Computed values

[GGA-PBEsol] Ga3As2Sb in P3m1, No. 156: heat of formation = -0.2 eV atom⁻¹
[MACE-MPA-0 (machine-learned potential)] PdAu2Sn in P3m1, No. 156, pressurized to 8 GPa: volume = 18 Å³/atom
[GGA-PBE] MnFeP2O6 in Cm, No. 8: ⟨d⟩ from the P site to its 3 NNs = 1.600 Å
[HSEsol] ordered Zn2Sn0.5Si0.5O4 in F-43m, No. 216, under +3.6% shear between [110] and [001]: theoretical min. direct gap = 3.186 eV
[r2SCAN meta-GGA] SrTi2SnO6 in R32, No. 155: hole effective mass (harmonic mean over directions) = 0.954 m_0
[GGA-PBEsol] W2Si in I4/mcm, No. 140: ρ_calc = 15.28 g cm⁻³, mean nearest-neighbor separation = 2.511 Å, lattice parameter a = 5.934 Å, lattice parameter c = 4.884 Å, ⟨d⟩ from the W site to its 15 NNs = 2.906 Å
[SevenNet-l3i5 (machine-learned potential)] Y2V2AlSb in Amm2, No. 38 (remark: not the ground state): bulk elastic modulus = 79 GPa
[r2SCAN meta-GGA] NaLaHf2O6 in I-42m, No. 121, under biaxial strain of -1% in the (110) plane: volume = 13 Å³/atom
[GGA-PBEsol] hafnium monosilicide (HfSi) in Cmmm, No. 65 (remark: without LO-TO splitting): top zone-centre optical mode = 318 1/cm
[MACE-MPA-0 (machine-learned potential)] Ba3HfPb2O9 in P4/mmm, No. 123: heat of formation = -2.4 eV atom⁻¹
[GGA-PBEsol] Ni3Cu3Sn2 in R-3m, No. 166: theoretical band gap = 0.0 eV
[r2SCAN0] PbSi3C4 in P3m1, +1.5% uniaxial strain along [11-20], other dimensions held: theoretical min. direct gap = 2.753 eV
[GFN1-xTB (tight binding)] NbMoS4 in Cm (remark: doubtful: it relaxed to a cell whose proportions differ from the given one's by over 8%): DOS near E_F (about ±0.2 eV) = 0.791 states/eV per atom, shear modulus (VRH average) = 18.20 GPa, VRH Young's modulus = 48.62 GPa, ν (Hill average) = 0.336
[MACE-MPA-0 (machine-learned potential)] Y2C2N4O in C2/c, No. 15, under biaxial strain of -0.5% in the (001) plane: ΔE vs. the undeformed cell = 0.428 meV atom⁻¹, mean in-plane normal stress in the tension-positive convention = -1.090 GPa
[GGA-PBE] YZnIn in Imma: longest In–X distance (X = first-shell neighbor) = 3.392 Å
[GGA-PBE] Na3HfF8 in Cmcm, -3% biaxial strain in the (010) plane: ΔE vs. the undeformed cell = 7.699 meV atom⁻¹, mean in-plane normal stress in the tension-positive convention = -2.295 GPa